DFT results

Formula & Symmetry & System & Method & Band gap used in the calculation (HSE06 with spin-orbit coupling) [eV] \\
\hline
K$_2$Mg$_3$P$_4$Si & Ibam & temperature: 900, bands: hse06, carriers: holes, doping: 19 & r²SCAN's bands fitted to HSE06's (with spin-orbit coupling) & 2.25 \\
orthorhombic germanium(II) selenide & - & - & r²SCAN's bands fitted to HSE06's (with spin-orbit coupling) & 1.36 \\
CuO$_3$Ta & C2/m & - & r²SCAN's bands fitted to HSE06's (with spin-orbit coupling) & 2.91 \\
MoSeTe & P$\bar{3}$m1 & - & r²SCAN's bands fitted to HSE06's (with spin-orbit coupling) & 0.94 \\
GaS$_2$ & P$\bar{1}$ & temperature: 900, bands: hse06, carriers: electrons, doping: 19 & r²SCAN's bands fitted to HSE06's (with spin-orbit coupling) & 2.15 \\
AgCdGaTe3 & Cc & temperature: 600, bands: hse06, carriers: electrons, doping: 19 & r²SCAN's bands fitted to HSE06's (with spin-orbit coupling) & 0.92 \\
In$_2$SeTe$_2$ & Cc & - & r²SCAN's bands fitted to HSE06's (with spin-orbit coupling) & 1.49 \\
silicon monoselenide (SiSe) & P2$_1$/c & temperature: 600, bands: hse06, carriers: holes, doping: 19 & r²SCAN's bands fitted to HSE06's (with spin-orbit coupling) & 1.00 \\
Ba$_4$O$_6$Zr & R$\bar{3}$c & - & r²SCAN's bands fitted to HSE06's (with spin-orbit coupling) & 4.58 \\
ordered Cd$_{0.25}$Zn$_{0.75}$S & I$\bar{4}$2m & temperature: 900, bands: hse06, carriers: holes, doping: 19 & r²SCAN's bands fitted to HSE06's (with spin-orbit coupling) & 2.97 \\
STeW & P$\bar{3}$m1 & - & r²SCAN's bands fitted to HSE06's (with spin-orbit coupling) & 0.71 \\
chalcopyrite copper aluminium disulphide & I$\bar{4}$2d & - & r²SCAN's bands fitted to HSE06's (with spin-orbit coupling) & 3.14 \\
InS$_6$Sc$_3$ & R3 & - & r²SCAN's bands fitted to HSE06's (with spin-orbit coupling) & 2.39 \\
Se$_4$SnZr & Imm2 & - & r²SCAN's bands fitted to HSE06's (with spin-orbit coupling) & 1.23 \\
AlGaTe$_3$ & Cc & - & r²SCAN's bands fitted to HSE06's (with spin-orbit coupling) & 1.23 \\
CuGaTe$_4$Zn$_2$ & I$\bar{4}$2m & - & r²SCAN's bands fitted to HSE06's (with spin-orbit coupling) & 1.54 \\
rock-salt strontium polonide & - & - & r²SCAN's bands fitted to HSE06's (with spin-orbit coupling) & 1.43 \\
CsGaS$_2$-mC16 & - & - & r²SCAN's bands fitted to HSE06's (with spin-orbit coupling) & 4.42 \\
Ga2SbP & I-42d & - & r²SCAN's bands fitted to HSE06's (with spin-orbit coupling) & 1.52 \\
CuGaTeS & Cc & - & r²SCAN's bands fitted to HSE06's (with spin-orbit coupling) & 1.62 \\
α-trimagnesium diantimonide & - & temperature: 900, bands: hse06, carriers: holes, doping: 19 & r²SCAN's bands fitted to HSE06's (with spin-orbit coupling) & 0.48 \\
ordered CdTe$_{0.25}$Se$_{0.25}$S$_{0.5}$ & I$\bar{4}$2m & - & r²SCAN's bands fitted to HSE06's (with spin-orbit coupling) & 1.44 \\
Ba2Bi2O5 & P21/c & - & r²SCAN's bands fitted to HSE06's (with spin-orbit coupling) & 2.96 \\
BaCuS$_3$Sc & Cmcm & - & r²SCAN's bands fitted to HSE06's (with spin-orbit coupling) & 1.76 \\
Bi$_4$SnTe$_7$ & P$\bar{3}$m1 & - & r²SCAN's bands fitted to HSE06's (with spin-orbit coupling) & 0.11 \\
BeCdSe$_2$ & Pna2$_1$ & - & r²SCAN's bands fitted to HSE06's (with spin-orbit coupling) & 2.73 \\
Cu2ZnGeTeS3 & P1 & temperature: 600, bands: hse06, carriers: electrons, doping: 19 & r²SCAN's bands fitted to HSE06's (with spin-orbit coupling) & 1.58 \\
chalcopyrite AgGaSe2 & I-42d & - & r²SCAN's bands fitted to HSE06's (with spin-orbit coupling) & 1.35 \\
RbKTe & P4/nmm & - & r²SCAN's bands fitted to HSE06's (with spin-orbit coupling) & 2.57 \\
chalcopyrite As$_2$BeSn & - & - & r²SCAN's bands fitted to HSE06's (with spin-orbit coupling) & 1.14 \\
Se$_3$SnTl & P$\bar{1}$ & - & r²SCAN's bands fitted to HSE06's (with spin-orbit coupling) & 1.24 \\
ordered CuIn$_{0.5}$Ga$_{0.5}$Te$_2$ & I$\bar{4}$ & - & r²SCAN's bands fitted to HSE06's (with spin-orbit coupling) & 1.00 \\